single-layer α-In2Se3-structured Ga2SSe2 with atomic planes Se/Ga/S/Ga/Se from the bottom up, relaxed from a polar start, fourfold metal below and sixfold above
functional: r2SCAN+rVV10
remark: not checked against measurements
valence band maximum at 0.08 of the way from Γ to M relative to the upper vacuum level: -6.579 eV
E_CBM at M w.r.t. the vacuum above the top surface: -4.807 eV

parallel two-layer stack with SnSe2 (AbC) below and MgBr2 (BcA) above, sites lettered from the bottom, anions in capitals, strained to a common lattice
functional: HSE06 on r2SCAN+rVV10 geometries
remark: not checked against measurements
valence band maximum at 0.25 of the way from Γ to M relative to the upper vacuum level: -6.463 eV
contribution of layer 1 from the bottom to the valence band maximum: 100 %
contribution of layer 2 from the bottom to the valence band maximum: 0.00 %
E_CBM at M w.r.t. the vacuum above the top surface: -5.000 eV
share of the CBM partial charge density in layer 1 from the bottom: 100 %
share of the CBM partial charge density in layer 2 from the bottom: 0.00 %